Computed values

Crystal; System; Functional; Remark; Oxygen-17 quadrupolar coupling C_Q [MHz]
amorphous mixed oxide of indium, gallium and zinc in the atomic proportions 10:1:1; O atom (bonded to 2 In and 1 Zn at 1.99 to 2.08 Å), sample 5, generated by quenching, no defect introduced; HSE06 on r²SCAN geometries; "such values missed their lab check; a learned potential made the glass"; 5.03